DFT results

We ran harmonic transition-state theory on RPBE//rev-vdW-DF2 on the reaction Ru(PhEt)(chd)* → Ru(cyclo[C(CHCH3)CHCHCHCHCH])(chd)* + H* on Ru(0001) precovered with 3.8 NH per nm² (1.59 nm² cell, PhEt: ethylbenzene, chd: 1,3-cyclohexadiene) (remark: any barrier to entering the layer is left out; may be too fast, as any rise to the separated fragments isn't counted) and found that its log₁₀ of the reaction probability per gas-surface collision at 300 °C, without blocking by the layer is -19.4.

When H2O(a) → OH(a) + H(a) on the Mo(110) surface with a preadsorbed oxygen density of 8.0 atoms/nm² (periodic surface cell of 1.12 square nanometres) is calculated with harmonic transition-state theory on optB88-vdW//rev-vdW-DF2 (remark: the same calculation in rev-vdW-DF2 missed its lab check on clean surfaces' barriers; the barrier may be too high, as the path starts above the reactants' lowest state; any barrier to entering the layer is left out), the log₁₀ of the reaction probability per gas-surface collision at 300 °C, without blocking by the layer is -2.4.

We ran harmonic transition-state theory on optB88-vdW//rev-vdW-DF2 on the reaction Ni(iPr-amd)2* → Ni(CH3CH(CH2)NC(CH3)NCH(CH3)CH3)(iPr-amd)* + H* on Al/Ni-terminated NiAl(110) precovered with 8.5 H per nm² (1.64 nm² cell, iPr-amd: N,N'-diisopropylacetamidinate) (remark: the same calculation in rev-vdW-DF2 missed its lab check on clean surfaces' barriers; any barrier to entering the layer is left out; may be too fast, as any rise to the separated fragments isn't counted) and found that its log₁₀ of the reaction probability per gas-surface collision at 300 °C, without blocking by the layer is -6.5.

We ran harmonic transition-state theory on rev-vdW-DF2 on the reaction CpH* → (Cp)* + H* on Rh(111) precovered with 7.9 CO per nm² (periodic surface cell of 1.01 square nanometres) (remark: this method missed its lab check on clean surfaces' barriers; any barrier to entering the layer is left out) and found that its log₁₀ of the reaction probability per gas-surface collision at 300 °C, without blocking by the layer is 0.0.

When the reaction H2O* → OH* + H* on Si-terminated tetragonal MoSi2(112) precovered with 14.5 O per nm² (1.24 nm² cell) is calculated with harmonic transition-state theory on optB88-vdW//rev-vdW-DF2 (remark: the same calculation in rev-vdW-DF2 missed its lab check on clean surfaces' barriers; the layer has a lower arrangement that the search missed; the barrier may be too high, as the path starts above the reactants' lowest state; the surface itself rearranges; the layer rearranges into a higher form than its reference, and a lower one may exist; may include a further rebuilding of the surface; any barrier to entering the layer is left out), the log₁₀ of the reaction probability per gas-surface collision at 300 °C, without blocking by the layer is -4.4.

We ran harmonic transition-state theory on optB88-vdW//rev-vdW-DF2 on the reaction Ir(MeCp)(cod)* → Ir(cyclo[C(CH2)CHCHCHCH])(cod)* + H* on Ir(111) precovered with 1.2 (MeCp) per nm² (1.61 nm² cell, cod: 1,5-cyclooctadiene) (remark: the same calculation in rev-vdW-DF2 missed its lab check on clean surfaces' barriers; any barrier to entering the layer is left out; may be too fast, as any rise to the separated fragments isn't counted) and found that its log₁₀ of the reaction probability per gas-surface collision at 300 °C, without blocking by the layer is -1.5.